First-principles data

Calculations on the (11-20) surface of HfTaNb (P3m1) (4.7 Å film) with HSE yield a DOS near EF (about ±0.2 eV) of 0.930 states/eV per atom.
Calculations on the Y₂Cr₂C₃ (010) surface (C2/m, no. 12) (6.7 Å film) with HSE yield a DOS near EF (about ±0.2 eV) of 0.373 states/eV per atom.